Calculated properties

1. Ce_Mg-doped MgZnO<sub>2</sub> (Pmc2_1, 3.12% of Mg sites, 6.6×10^20 cm^-3), chemically ordered alloy, periodic neutral impurities, r2SCAN lattice of the undoped host, spin-orbit coupling neglected: TASK on r2SCAN geometries (remark: not checked against measurements) mean energy of the third-lowest majority-spin Ce f level in the conduction band (above the valence band edge) 5.09 eV, bottom of the third-lowest majority-spin Ce f level in the conduction band (above the valence band edge) 4.71 eV, top of the third-lowest majority-spin Ce f level in the conduction band (above the valence band edge) 5.53 eV, filling of the third-lowest majority-spin Ce f level in the conduction band 0.0 %, share on Ce of the third-lowest majority-spin Ce f level in the conduction band 89 %
2. Ag diffusion along the Cu Σ5(001) twist GB (fcc): GGA-PBEsol (remark: the same calculation in r2SCAN missed its lab check) activation energy including any defect formation (along [310]) 1.01 eV, activation energy including any defect formation (along [-130]) 1.14 eV, activation energy in the easiest direction minus the bulk's -0.91 eV, activation energy in the easiest direction minus the bulk's, plus the segregation energy -1.42 eV
3. initially clean Ir(111) after adsorption of 11.8 O atoms per nm², reaction O(g) → O(surface), 0.76 nm² surface cell: rev-vdW-DF2//r2SCAN+rVV10 (remark: r2SCAN+rVV10 missed its lab check; a rebuilt layer, which a real surface needn't reach) mean reaction energy (from zero up to this coverage) -4.52 eV
4. hydroxylated (101) face of α-cristobalite SiO<sub>2</sub> with 4.9 OH nm⁻² present as single silanols, band of the O-H stretch of OH bonded to Si (one mode per cell) at the reacting site after the step O-HfCl3* + MeNH2 → O-HfCl2(NHMe)* + HCl (earlier: HfCl4 binds at O-H and loses Cl as HCl), cell area 1.6 nm²: rev-vdW-DF2 (remark: such values missed their lab check in r2SCAN+rVV10; the product may have lower forms) harmonic wavenumber 3696 cm-1
5. polar orthorhombic HfO<sub>2</sub> (space group 29) with a cation-site Ce fraction of 6.25%, (001) film with ε<sub>xx</sub> = ε<sub>yy</sub> = +3% in the film plane, one Hf<sub>30</sub>Ce<sub>2</sub>O<sub>64</sub> SQS supercell, homogeneous reversal, former spacer layers carrying the polarization afterwards and former polar layers acting as spacers: DFT-LDA (remark: the same calculation in r2SCAN+rVV10 missed its lab check; real films switch at far lower fields) intrinsic coercive field from the path's steepest slope (forward) 28.6 MV/cm, intrinsic coercive field from the path's steepest slope (backward) 29.5 MV/cm
6. Ge(100)(2×1) with two H atoms per dimer (one on each Ge), etch step (*Ge)GeI3 → *GeI + GeI2(g) (GeI2 leaving; once the site has reacted with 2 HI), 1.28 nm² surface cell: RPBE//r2SCAN+rVV10 (remark: not checked against measurements; may include the relief of strain in an etched pit) reaction energy (to the adsorbed products, before desorption) -0.08 eV
7. amorphous Ga-Zn mixed oxide with a molar Ga-to-Zn ratio of 2:1, O atom (bonded to 1 Ga and 2 Zn; 2.79 Å from the defect) at interstitial H (charge -1; as a hydroxyl; nearest metals Zn at 2.3 Å, Ga at 2.5 Å, Ga at 3.1 Å, Zn at 3.4 Å and Ga at 3.4 Å): r2SCAN meta-GGA (remark: not checked against measurements; a learned potential made the glass; metals trap two of the electrons; without the cell's charged background, about 0.2 eV higher per unit of positive charge; with the core hole its sign may differ) initial-state O 1s binding-energy shift (relative to its element's mean in the defect-free film) -0.36 eV, initial-state O 1s binding-energy shift (relative to the same atom without the defect) -0.19 eV
8. Na<sub>2</sub>Si<sub>2</sub>O<sub>5</sub> in non-crystalline form, reaction Na-O + H2 → Na-H + H-O of one molecule with one Na-O bond, at one 2.34 Å bond picked for a low transition state and for a low product, with the attacked Na bonded to 4 O, and the leaving O to 1 Si and 3 Na at angles of 101°, 104° and 135° to the bond, in the product: r2SCAN+rVV10 (remark: a learned potential made the glass; other bonds change too; the attacked bond doesn't fully break) Bader charge of the attacked Na 0.88 e, Bader charge of the leaving O -1.51 e, Bader charge of the molecule's attacking H -0.78 e, Bader charge of the transferred H 0.65 e